HCOOH(ads) → COOH(ads) + H(ads) on Mo(110) at an O precoverage of 6.2 nm⁻², slab cell with a surface area of 1.12 nm² by harmonic transition-state theory on r2SCAN+rVV10//rev-vdW-DF2 (remark: the same calculation in rev-vdW-DF2 missed its lab check on clean surfaces' barriers; the barrier may be too high, as the path starts above the reactants' lowest state; the layer rearranges into a higher form than its reference, and a lower one may exist) => log10 of the reverse rate constant in s⁻¹ at 300 °C, per site at unit coverages 4.8
gas-phase dissociative electron attachment e⁻ + Mo(NtBu)2Me2 → Mo(NtBu)2Me⁻ + CH3 by ωB97M-V//ωB97X-D3(BJ) (remark: not checked against measurements; a ground state's spin is unsure) => thermodynamic threshold energy at 0 K 1.68 eV
ferroelectric LN [R3c], Ti$_{\mathrm{Nb}}$ by DD-RSH-CAM (remark: this charge state isn't settled) => d$_{min}$(Ti–O), q = +3 1.75 Å, displacement of Ti from the lattice site in charge state +3 0.66 Å, d$_{min}$(Ti–O), q = +2 1.77 Å, displacement of Ti from the lattice site in charge state +2 0.61 Å, d$_{min}$(Ti–O), q = -1 1.83 Å, displacement of Ti from the lattice site in charge state -1 0.03 Å
gas-phase oxidative addition RhCp(CO) + CH3CH2I → Rh(C2H5)CpI(CO) by ωB97X-D3(BJ) => internuclear distance R(C-I) of the ruptured bond in the reaction product 3.28 Å, product Mayer bond order for the broken carbon–iodine bond 0.00, new Rh–C bond length in the product 2.09 Å, MBO of the newly formed Rh–C bond in the product 0.91, new Rh–I bond length in the product 2.61 Å, MBO of the newly formed Rh–I bond in the product 0.93
SiH$_3$N(CH$_3$)$_2$ + SiH$_2$Cl$_2$ → SiH$_3$Cl + SiH$_2$ClN(CH$_3$)$_2$ (gas-phase ligand exchange) by transition-state theory with Eckart tunneling on ωB97M-V//ωB97X-D3(BJ) (remark: not checked against measurements) => log10 of the per-collision reaction probability at 100 °C in the high-pressure limit -12.0, log10 of the per-collision reaction probability at 200 °C in the high-pressure limit -10.9, log10 of the per-collision reaction probability at 300 °C in the high-pressure limit -10.1, log10 of the per-collision reaction probability at 400 °C in the high-pressure limit -9.5
monoclinic zirconium oxide [P2$_1$/c], N$_{\mathrm{i}}$, charge +2, C1 symmetry, local vibrational mode: the highest of 2 by PBEsol at r2SCAN's lattice (remark: its lab check passed, but had no case like this) => harmonic wavenumber ν̃ 1083 cm^-1
amorphous Si3N4 with 4.3 NH2 and 4.3 NH per nm², reaction [C6H4S]H* + RuO4 → [C6H4S]ORuO2(OH)* at a full inhibitor layer of benzenethiol (bound by PhSH + NH2* → C6H5S* + NH3; 3.4 per nm²), 1.16 nm² cell, gas at 10 Pa by transition-state theory on HSE06-D3(BJ)//r2SCAN+rVV10 (remark: not checked against measurements; its edge-sharing tetrahedra may be unusually reactive; one patch of a glass that a learned potential made; the slab has a lower form; with estimated vibrations) => log10 of the net turnover frequency in s⁻¹ at 150 °C, neglecting competing reactions -4.0, log10 of the net turnover frequency in s⁻¹ at 250 °C, neglecting competing reactions -3.2, log10 of the net turnover frequency in s⁻¹ at 350 °C, neglecting competing reactions -2.5
a Ga dangling bond (backed by three As) with added H near the interface of HfO2 on GaAs(110), 0.9 Å into the GaAs from interface 2, the lower (110) face of GaAs against HfO2 by HSE06 (remark: one site in one model; a lower structure may be missing; not checked against measurements) => binding energy of H relative to a free H atom (positive if bound), charge state 0 before and after binding 3.04 eV, binding energy relative to an isolated H atom (positive if bound) with the Fermi level at the valence band maximum of GaAs 1.92 eV, H removal energy referenced to the free atom at E$_F$ = (E$_c$ + E$_v$)/2 of GaAs (positive if bound) 2.55 eV, hydrogen binding energy referenced to the isolated atom in the n-type limit (Fermi energy at the CBM of GaAs, positive if favorable) 2.93 eV
OH-terminated amorphous SiO$_2$ (4.1 OH nm⁻²), RuO4 adsorbed on a full inhibitor layer of CF3COOH (bound by CF3COOH + OH* → C2O2F3* + H2O; 3.4 per nm²), 1.45 nm² periodic slab, gas held at 10 Pa by transition-state theory on rev-vdW-DF2//r2SCAN+rVV10 (remark: not checked against measurements; one patch of a glass that a learned potential made; the slab has a lower form; with estimated vibrations) => log10(equilibrium coverage) of the molecularly adsorbed species at 250 °C, as a fraction of sites and with reactions neglected -9.2
disordered RuO$_2$ on Ru(0001) with an OH density of 3.8 nm⁻² (ruthenium native-oxide model), reaction O-H* + MoF6 → O-MoF5* + HF, 1.57 nm² periodic slab, gas held at 10 Pa by transition-state theory on rev-vdW-DF2//r2SCAN+rVV10 (remark: this method missed its lab check on sticking probabilities; a higher saddle may lie on the way; a structure isn't fully relaxed; its electronic state is in doubt; one patch of a glass that a learned potential made; the reference surface relaxed to a lower form) => log10 of the net turnover frequency in s⁻¹ at 150 °C, neglecting competing reactions 4.2, log10 of the net turnover frequency in s⁻¹ at 250 °C, neglecting competing reactions 4.2, log10 of the net turnover frequency in s⁻¹ at 350 °C, neglecting competing reactions 4.2, log10 of the net turnover frequency in s⁻¹ at 450 °C, neglecting competing reactions 4.1
gas-phase reaction Ag(NEt2) → Ag + NEt2 by r2SCAN-D4//PBE0-D3(BJ) (remark: not checked against measurements) => bond strength as the dissociation enthalpy at T = 298 K 124.1 kJ/mol
cubic yttrium(III) oxide [Ia$\bar{3}$], V$_{\mathrm{O}}$, charge +2, atom: O with 4 Y at 2.17 to 2.50 Å, 2.9 Å from the defect by PBEsol ΔSCF on r2SCAN geometries (remark: such values missed their lab check) => binding-energy shift of the O 1s photoemission peak from its position in the defect-free material 0.70 eV
dimerized Si(100) (2×1) with a single F chemisorbed on every dimer atom, one impact of a neutral 25 eV Ar atom, incident along the normal, on a line that passes 1.31 Å from Si 2.5 Å below the top and 0.63 Å from Si 3.9 Å below the top, slab at 0 K, at the moment of the greatest force on the projectile by RPBE on r2SCAN geometries (remark: not checked against measurements; one trajectory, not a mean) => potential energy relative to the slab at rest and the projectile at infinity 10.57 eV
reaction Ru(dmpd)2* + O* → Ru(CH3C(CH)CHC(CH2)CH3)(dmpd)* + OH* on Ru(0001), dmpd: 2,4-dimethylpentadienyl by RPBE//rev-vdW-DF2 (remark: a lower path, on which other bonds change too, may exist) => E$_a$ relative to separately adsorbed reactants 1.60 eV
amorphous InGaZnO4, In atom (bonded to 5 O and 1 H; to 6 O without the defect; 2.21 Å from the defect) at an O vacancy holding one H (charge +1; as H on metal; the missing O was bonded to 3 In and 1 Zn; nearest metals In at 2.1 Å, In at 2.3 Å, In at 2.4 Å, Zn at 2.4 Å and Zn at 3.0 Å) by r2SCAN (remark: not checked against measurements; a learned potential made the glass; without the cell's charged background, about 0.2 eV higher per unit of positive charge; with the core hole its sign may differ) => In 1s XPS binding energy shift (initial-state approximation) referenced to the mean of all In sites in the defect-free film 0.17 eV, In 1s binding energy shift without final-state effects, relative to the same atom in the absence of the defect 0.49 eV
3R-MoS2 [R3m], C on S's site, on the 3a site with 3 Mo neighbours at a mean 2.40 Å by DD-RSH-CAM => 0–0 transition energy for electron capture starting from charge state 0 0.69 eV, E$_{rel}$ (e⁻ capture at q = 0) 0.18 eV, avg. phonon energy (e⁻ capture at q = 0) 52 meV, lower bound on the HR factor for electron capture at charge 0 3.4, classical electron capture barrier ΔE$_b$ (initial charge 0) 0.37 eV, peak photon energy emitted if electron capture by the 0 charge state is radiative 0.51 eV
amorphous oxide with a metal composition of In:Ga:Zn = 5:1:6, In atom (neighbours O at 2.06, 2.10, 2.20 and 2.28 Å; H at 1.80 Å; nearest metal Zn at 2.97 Å; 1.8 Å from the defect) at an O vacancy holding one H (charge +1; as H on metal; the missing O was bonded to 2 In and 2 Zn; nearest metals Zn at 2.0 Å, In at 2.3 Å, Zn at 2.4 Å, In at 2.5 Å and Zn at 2.9 Å) by LAK on r2SCAN geometries (remark: such values missed their lab check, which had only other elements; a learned potential made the glass) => QCC C_Q for In-115 -221 MHz, η (EFG) 0.42
TiI3 + HI abstraction channel of the gas-phase H + TiI4 reaction by transition-state theory with Eckart tunneling on ωB97M-V//ωB97X-D3(BJ) (remark: not checked against measurements) => log10 of the per-collision reaction probability at 100 °C in the high-pressure limit -2.3, log10 of the per-collision reaction probability at 200 °C in the high-pressure limit -2.1, log10 of the per-collision reaction probability at 300 °C in the high-pressure limit -1.9, log10 of the per-collision reaction probability at 400 °C in the high-pressure limit -1.8
gas-phase electron-impact dissociative ionization RuH$_2$(CO) + e⁻ → CO⁺ + RuH$_2$ + 2e⁻ by ωB97M-V//ωB97X-D3(BJ) (remark: not checked against measurements) => thermodynamic threshold energy at 0 K 16.41 eV
θ-Ga$_2$Cu, crystal structure from r2SCAN by r2SCAN => a-axis ρ₀λ figure of merit in the constant-mean-free-path approximation 8.96 ×10⁻¹⁶ Ω m², ρλ along the c axis at constant λ 13.1 ×10⁻¹⁶ Ω m², resistivity-mean free path product ρλ in the constant-λ approximation (from the orientationally averaged conductivity) 10.0 ×10⁻¹⁶ Ω m²
amorphous oxide with a metal composition of In:Ga:Zn = 10:1:1, In atom (bonded to 5 O; 2.93 Å from the defect) at interstitial H (charge -1; as a hydroxyl; nearest metals In at 2.4 Å, In at 2.5 Å, In at 2.6 Å, In at 2.7 Å and In at 2.9 Å) by r2SCAN (remark: not checked against measurements; a learned potential made the glass; the structure isn't a minimum in HSE06; it may ionize in a larger cell; metals trap two of the electrons, and in HSE06 such forms are almost never as stable as charge +1; includes a lasting rearrangement of the glass; without the cell's charged background, about 0.2 eV higher per unit of positive charge; with the core hole its sign may differ) => In 1s XPS binding energy shift (initial-state approximation) referenced to the mean of all In sites in the defect-free film 0.31 eV, In 1s binding energy shift without final-state effects, relative to the same atom in the absence of the defect 0.17 eV
*CH$_2$NH → *CH$_2$N + *H over Ni(111) by rev-vdW-DF2 (remark: this method missed its lab check) => forward barrier E$_a$,fwd, referenced to the adsorbed reactant 0.69 eV, apparent activation barrier, referenced to the gas-phase reactant -0.66 eV
cubic SrTiO3 [Pm-3m], Si on O's site, in the growth that favours it most, with chemical potentials relative to the elements of -0.59 eV for Si and -5.03 eV for O by r2SCAN with HSE06 band edges (remark: the perfect host is probably unstable at 0 K; an unsure finite-size correction; not checked against measurements) => ΔE$_f$(q = +6) with the Fermi energy at the VBM -13.57 eV, formation energy with the Fermi level at midgap -3.57 eV
gas-phase dissociation Ta(O)Me3 → Ta(O)Me2 + CH3 by r2SCAN-D4//ωB97X-D3(BJ) (remark: not checked against measurements) => bond dissociation energy D_0 3.33 eV